Computed values

crystal  symmetry  theory  Debye temperature ΘD from the average sound velocity [K]
Ta9FeCoS6  P-6  SevenNet-l3i5 (machine-learned potential)  205.9
ordered CdTe0.25Se0.75  P-43m, #215  DFT (LDA)  177.8
PdNiSi2  Pmn21  DFT-PBEsol  446.2
Cd5SSe2Te2  Cm, #8  PET-OMat-S (machine-learned potential)  177.7